First-principles data

At the PET-OMat-S (machine-learned potential) level, IrRhPt4Al6 (space group I4/mmm) shows a lowest zone-centre optic mode frequency (negative when imaginary) of 42.08 cm-1.
According to BEEF-vdW, ZnAu (space group No. 51) has a DOS within ~0.4 eV of EF of 0.248 states/eV per atom and a maximum zone-centre phonon frequency ω_max of the modelled cell of 157.6 cm-1.
At the SCAN level, SnGeP2 (space group No. 122) shows a DOS within ~0.2 eV of EF of 0.214 states/eV per atom.
According to PBEsol, Ga3AlLa2Ca2Si4 (space group No. 8) has a polycrystalline P-wave velocity of 5.434 km/s, a vt (polycrystal) of 3.325 km/s and a Debye temperature derived from elastic moduli of 393.4 K.
According to r2SCAN, Al2BeSiN4 (space group No. 121) (remark: without LO-TO splitting) has a highest phonon wavenumber at q = 0 (without LO–TO splitting) of 822 cm-1.
At the LDA level, Ni2RuMgC (space group No. 123) shows a DOS within ~0.2 eV of EF of 0.325 states/eV per atom.
According to MACE-MPA-0 (machine-learned potential), Ir2Nb2Ca (space group No. 139) has a shear modulus (VRH average) of 45.08 GPa, a polycrystalline Young's modulus (Hill) of 121.2 GPa, an elastic constant C11 of 199.1 GPa, an elastic constant C12 of 84.74 GPa, an elastic constant C13 of 106.2 GPa and an elastic constant C33 of 171.8 GPa.
According to r2SCAN, ScInSe3 (space group P21/m) has a conduction-band effective mass of 0.25 m_e.
According to r²SCAN+D4, monoclinic Ga2S3 (space group Cc) (+2.4% biaxial strain in the (001) plane, other dimensions held) has a calculated direct band gap of 2.257 eV. In the lab, unstrained Ga2S3 (Cc) shows a band gap of 2.8 eV.
At the r2SCAN level, Mg3BN3 (space group No. 123) ((001)-plane biaxial strain: +2%) shows an a-axis length of 3.139 Å, a lattice parameter c of 7.790 Å, a mass per unit volume of 2.721 g/cm3, an average nearest-neighbor distance of 1.750 Å, a minimum first-shell coordination distance d_min of Mg of 2.002 Å and a longest Mg–neighbour distance in the first coordination sphere of 2.287 Å. Measurements on Mg3BN3 (hexagonal, Mg3BN3(I), low-pressure phase, P63/mmc) find a density of 2.4 g/cm³ (calculated from lattice parameters).
At the PBEsol level, CaH2 (space group Fm-3m) shows an incompressibility of 46 GPa.
According to PET-MAD-S 1.6 (machine-learned potential), GaAl2InAsSb3 (space group No. 6) has an incompressibility of 52 GPa.
At the HSE12 level, Al4InN3As2 (space group No. 160) (at the lattice parameters of InGa4N3As2) shows a calculated E_gap of 0.0 eV.
According to rev-vdW-DF2, Hf3Te2 (space group No. 139) (under uniaxial strain of +1.5% in the [100] direction) has a volume of 25 Å^3/atom.
At the PET-OMat-S (machine-learned potential) level, CdRhIrTi (space group No. 216) shows a volume of 16 Å^3/atom.
At the r2SCAN level, NbTl2FrS4 (space group No. 121) (under uniaxial strain of +1.6% in the [110] direction) shows a lowest zone-centre optic mode frequency (negative when imaginary) of 23.63 cm-1, an average high-frequency dielectric constant of 5.038 and a static refractive index n(0) averaged over directions of 2.245.
According to HSE06, Zn4BeSSe4 (space group No. 160) has an E_f of -0.9 eV/atom.
At the rVV10 level, Zr2SSeTe2 (space group No. 156) (under uniaxial strain of -0.5% in the [11-20] direction) shows a volume of 28 Å^3/atom.
At the r2SCAN level, GaAlAs2 (space group P3m1) (+1.5% biaxial strain in the (0001) plane) shows a lowest zone-centre optic mode frequency (negative when imaginary) of 69.33 cm-1, a direction-averaged lattice contribution to the thermal conductivity at room temperature of 40.58 W/mK, a lattice thermal conductivity κ⊥ (normal to c) at room temperature of 43.83 W/mK and an isotropic average of the lattice thermal conductivity tensor at room temperature in the absence of isotopic disorder of 41.44 W/mK. As measured, unstrained Al0.5Ga0.5As (alloy, F-43m) has a thermal conductivity of 11 W/(m K) (alloy).
At the PBEsol level, ZnCu2I4 (space group No. 121) (under uniaxial strain of -1% in the [100] direction) shows a static εr of 7.
According to PBEsol, Co4Lu3Y (space group No. 8) has a volume of 18 Å^3/atom.
At the r2SCAN level, Ti4RuPd (space group P4/mmm) shows a volume of 15 Å^3/atom.
At the r2SCAN level, MgBaOS (space group No. 186) shows a lowest zone-centre optic mode frequency (negative when imaginary) of 52.25 cm-1, an average high-frequency dielectric constant of 3.776, a static refractive index n(0) averaged over directions of 1.943 and a Δn (ne − no) of -0.083.
According to PBEsol, Ga2Cu3Dy (space group No. 191) has a DOS within ~0.2 eV of EF of 1.433 states/eV per atom, a DOS spin polarization near EF of -69.60 % and a largest single-site spin moment (m_max) of 4.607 μB.